formula; system; functional; remark; O K-edge absorption threshold (taken at a cross-section of 0.25 Mb) [eV]; center of gravity of the O K-edge absorption from 528 to 548 eV [eV]; E_peak (O K-edge XAS, peak 1 of 3) [eV]; absorption peak position E_peak at the O K edge (peak 2 of 3) [eV]; energy of the 3rd of 3 absorption maxima at the oxygen K edge [eV]
reduced-density amorphous InGaZnO₄ (ρ = 5.24 g cm⁻³); "O atom (neighbours Zn at 1.83 Å (which has 3 O), Zn at 1.86 Å (4 O), Zn at 1.91 Å (4 O); 2.89 Å from the defect) at an O vacancy (charge +2; the missing O was bonded to 1 In, 1 Ga and 1 Zn; nearest metals Zn at 2.2 Å, Ga at 3.0 Å, Zn at 3.4 Å, In at 3.4 Å and Zn at 3.4 Å), 1 eV broadening applied, energy calibrant: measured ZnO peak"; LAK with a full core hole on r2SCAN geometries; "such values missed their lab check; a learned potential made the glass; the structure isn't a minimum in HSE06; includes a lasting rearrangement of the glass"; 531.30; 538.58; 532.9; 535.0; 543.2